Au4CuBi4 [I-42m] / HSE / atomic volume: 24.1 A^3/atom
Th4N2Bi2SO [C222], +1.5% biaxial strain in the (100) plane / r²SCAN / atomic volume: 24.0 A^3/atom
Pb5SnSe3S3 [P4/mmm] / rev-vdW-DF2 / atomic volume: 27.6 A^3/atom
Ti2HfVN4 [R3m, No. 160], +1.5% biaxial strain in the (0001) plane / mBEEF / atomic volume: 9.9 A^3/atom
TaNb3Ni2Si4 [Cm] / r²SCAN / atomic volume: 14.1 A^3/atom
Nb3W4Mo [P4/mmm, No. 123], -1% uniaxial strain along [110] / GGA-PBEsol / atomic volume: 16.2 A^3/atom
ZnMn2TiO6 [R3, No. 146] / GGA-PBEsol / atomic volume: 9.9 A^3/atom
RuIn3 [P42/mnm, No. 136], +3% biaxial strain in the (110) plane / HSE / atomic volume: 23.2 A^3/atom